Calculated properties

* Nb7WCo16 (space group P-43m): HSE06 cell volume per atom 12.2 A^3/atom
* Ba3MgGe2 (space group Ibam), (010) surface, 7.7 Å film: LDA (remark: doubtful: it includes the strain energy of another functional's geometry) γ_surf 0.47 J/m2
* Ba6PtS5 (space group C2/m), neutral vacant S site (site 3 of 3), 36-atom cell: HSE06 theoretical widest band gap in the vicinity of the Fermi level 2.572 eV, theoretical gap between the highest occupied and lowest unoccupied levels 0.453 eV
* Ti4CoZn3 (space group P4/mmm), (110)-oriented surface, 10.7 Å film: r²SCAN N(E) within ~0.2 eV of EF 0.606 states/eV per atom, near-EF spin polarization 26.31 %, largest single-site spin moment (m_max) 1.584 Bohr magnetons
* CaMg2P2O8 (space group P-3): PBEsol E_f -2.76 eV per atom
* RuPdSi4 (space group R-3m): PET-MAD-S 1.6 (machine-learned potential) E_f -0.28 eV per atom
* Ti2PtAl3 (space group P63/mmc), neutral antisite Ti on the Al sublattice, 36-atom cell: PBEsol (remark: doubtful) net spin magnetization integrated over the cell 2.69 Bohr magnetons
* BaRh4Sn6 (space group I-42m): PET-OMAD-S (machine-learned potential) modulus of rigidity (Hill average) 59.33 GPa, isotropic Young's modulus in the Voigt–Reuss–Hill (VRH) scheme 150.3 GPa, C11 197.9 GPa, C12 54.67 GPa, C13 59.41 GPa, C33 226.8 GPa
* P (space group Amm2), neutral P vacancy (site 1 of 4), 24-atom cell: TASK (remark: doubtful) net spin magnetization integrated over the cell 0.493 Bohr magnetons, largest single-site spin moment (m_max) 0.060 Bohr magnetons
* FeCoZn, slab cut parallel to the (110) plane, about 10 Å thick, with Ir for the outermost Co: HSE06 E_vac − EF 4.99 eV
* V4InC2As (space group P-6m2): HSE06 theoretical bandgap 0.00 eV
* Mg2Ga3AlO8 (space group C2/m), neutral vacant Ga site (6-fold site), 28-atom cell, from the pure elements: PBEsol formation enthalpy 9.15 eV
* CaTi2Ga4 (space group I4/mmm), (100)-oriented surface, 6.8 Å film: HSE06 (remark: doubtful: it includes the strain energy of another functional's geometry) γ_surf 1.49 J/m2
* NiSbO2 (space group C2221): PET-OMat-S (machine-learned potential) modulus of rigidity (Hill average) 37.17 GPa, isotropic Young's modulus in the Voigt–Reuss–Hill (VRH) scheme 93.67 GPa, Poisson's ratio (Voigt–Reuss–Hill average) 0.260, longitudinal sound speed in the polycrystalline material 4.274 km/s, polycrystalline shear wave velocity 2.434 km/s, Debye temperature derived from elastic moduli 333.8 K
* Sr2MgRhO6 (space group I4/m): PBEsol (remark: not the ground state; doubtful) K0 133 GPa
* Sr3Nb2O8 (space group R-3m): MS2 cell volume per atom 15.6 A^3/atom
* L21 TiCo2Sn, (110)-oriented surface, 6.4 Å film: PBEsol N(E) within ~0.2 eV of EF 0.693 states/eV per atom, near-EF spin polarization -0.66 %, largest single-site spin moment (m_max) 0.156 Bohr magnetons
* Mn8Co3NiAl4 (space group P-43m): PET-OMat-S (machine-learned potential) cell volume per atom 11.7 A^3/atom
* Bi3SbTe6 (space group P21/m), Zr-for-Bi substitution (site 2 of 3), 1 in 12: PBEsol substitution energy E_sub -1.34 eV
* MnS2O6F2 (space group P-3): rVV10 cell volume per atom 14.1 A^3/atom
* K2Li4AsSb (space group Pmm2), Ge substituting for Sb, 1 in 4: AM05 (remark: doubtful: the moment doesn't fit the electron count, so bands are partly filled on this k-mesh) net spin magnetization integrated over the cell 0.777 Bohr magnetons, largest single-site spin moment (m_max) 0.175 Bohr magnetons
* Hf5TaC2 (space group P3m1), neutral interstitial O atom, 32-atom cell: r2SCAN+D3(BJ)-ATM N(E) within ~0.4 eV of EF 0.585 states/eV per atom
* GaAl3BAs5 (space group Imm2): r²SCAN (remark: doubtful: it includes the strain energy of another functional's geometry) E_f -0.36 eV per atom
* FeIr2Rh (space group I4/mmm): r2SCAN+rVV10 cell volume per atom 13.5 A^3/atom
* Ta2Nb2CN (space group P3m1): PET-MAD-S 1.6 (machine-learned potential) C44 53.84 GPa, Poisson's ratio (Voigt–Reuss–Hill average) 0.351, longitudinal sound speed in the polycrystalline material 5.341 km/s, polycrystalline shear wave velocity 2.559 km/s, Debye temperature derived from elastic moduli 357.4 K
* TiS5 (space group Cmcm): PBEsol+DMFT (remark: doubtful: the k-points may have missed a band edge, or a crossing of bands) theoretical bandgap 0.28 eV
* BaO4 (space group C2/c), (100) surface, 4.9 Å film: vdW-DF-cx (remark: doubtful: the gap is so narrow that the bands may be crossed or inverted) theoretical bandgap 0.05 eV
* Ni7Zn3 (space group C2/m), Al substituting for Ni (site 2 of 4), 14.3% Al: PBEsol unit cell dimension a 12.85 Å, cell length b 3.508 Å, unit-cell parameter c 5.121 Å, doped-site bond distance d_avg, averaged over the 12 nearest neighbours 2.540 Å, change in average atomic volume 3.166 %
* LiTl4F5 (space group I4/m), Cl-for-F substitution (2-fold site), 1 in 15: vdW-DF3-opt2 substitution energy E_sub 2.44 eV
* PdCuSn (space group I4/mmm): r²SCAN theoretical bandgap 0.00 eV
* Ti2GaGe3, slab cut parallel to the (010) plane, about 11 Å thick (on the ordered crystal's own axes), with Nb for the outermost Ti: r²SCAN N(E) within ~0.2 eV of EF 0.501 states/eV per atom
* CoSn2 (space group I4/mcm), (101)-oriented surface, 8.2 Å film: PBEsol γ_surf 0.93 J/m2